1. HfSSe, sheet: r2SCAN (remark: doubtful) electron affinity χ 4.89 eV
2. ZnK₄As₂ (112̄0) surface (R3̄m), 11.4 Å film: PBE0@PBE electron affinity χ 1.83 eV
3. GeO2 (P43212), (001) surface, 7.3 Å film: HSE06@PBE electron affinity χ 5.77 eV
4. P-gold monobromide, free-standing 2D crystal, 1 layer: LDA electron affinity χ 3.71 eV